DFT results

formula & case & functional & remark & result \\
\hline
an O vacancy near the interface of Al2O3 on GaN(0001) & 0.8 Å into the amorphous Al2O3 from interface 1, the Ga face, (0001), of GaN against Al2O3, at a site bonded to 2 Al + 1 Ga & DFT (r2SCAN) & one site in one model; a metastable level in HSE06; the same calculation in HSE06 missed its lab check & transition level above valence band of GaN (+1/0) 1.30 eV \\
near-interface N vacancy in SiO$_{2}$/GaN(1$\bar{1}$00) & GaN side of interface 2, depth 3.4 Å, 4 Ga first neighbours & HISS & one site in one model; a metastable level in HSE06; the same calculation in HSE06 missed its lab check & transition level above valence band of GaN (+3/+2) 0.97 eV; transition level above valence band of GaN (+2/+1) 0.87 eV \\
N vacancy near the Si$_{3}$N$_{4}$/polar-GaN interfaces & depth 1.2 Å in a-Si$_{3}$N$_{4}$ from interface 1 with the Ga face (0001) of GaN, site with 1 Ga and 2 Si neighbours & HISS & one site in one model; a metastable level in HSE06; the same calculation in HSE06 missed its lab check & transition level above valence band of GaN (+3/+2) 1.60 eV \\
an N vacancy near the interface of pseudomorphic Al0.25Ga0.75N on GaN(0001) & 1.6 Å into the GaN from interface 1, the Ga face, (0001), of GaN against Al0.25Ga0.75N, at a site bonded to 4 Ga & HISS & one site in one model; the same calculation in HSE06 missed its lab check & transition level above valence band of GaN (+3/+1) 0.89 eV; transition level above valence band of GaN (+1/0) 3.60 eV; transition level above valence band of GaN (0/-1) 3.66 eV \\